{"compound": "(001)-oriented ferroelectric PbZr₀.₅Ti₀.₅O₃ film (P4mm) sandwiched between short-circuited rhodium-terminated RhAl(001) electrodes", "system": "16 cation planes thick, ending in (Zr,Ti)O2 below and PbO above, ordered alloy, CsCl-type RhAl strained to fit the film, abrupt single-domain model, polarized away from the top interface, at the interface that the polarization points toward", "method": "r²SCAN+rVV10", "remark": "not checked against measurements; the electrode is strained by up to 5.2%", "areal density of contacts from the film's Zr to the electrode's Rh [per nm²]": 12.6, "shortest length of contacts from the film's Zr to the electrode's Rh [Å]": 2.75, "mean length of contacts from the film's Zr to the electrode's Rh [Å]": 2.76, "areal density of contacts from the film's Zr to the electrode's Al [per nm²]": 3.1, "shortest length of contacts from the film's Zr to the electrode's Al [Å]": 3.33, "mean length of contacts from the film's Zr to the electrode's Al [Å]": 3.33}